Computed values

According to DFT-r2SCAN, Ba4IrCuZn2 (P-6m2) has a density of states within about 0.2 eV of the Fermi level of 0.690 states/eV per atom.